DFT results

Al8NbMo3N16H8 in P63/mmc; r2SCAN; K<sub>0</sub>: 82 GPa
Ba15 Bi1 Cu8 O48 W8 in No. 6; r2SCAN+U; K<sub>0</sub>: 121 GPa
O20 Sc7 W3 in No. 13; r2SCAN+U; K<sub>0</sub>: 182 GPa
Ag10 Hg3 In3 in No. 164; r2SCAN; K<sub>0</sub>: 78 GPa
perovskite LaVO<sub>3</sub> in No. 62; r2SCAN+U; K<sub>0</sub>: 177 GPa
As1 H2 Li1 O4 in No. 5; r2SCAN+D4; K<sub>0</sub>: 37 GPa
Fe2Co3Ga in P-3m1; r2SCAN; K<sub>0</sub>: 208 GPa
Ga1 Sb1 Si2 Zr2 in No. 63; r2SCAN; K<sub>0</sub>: 114 GPa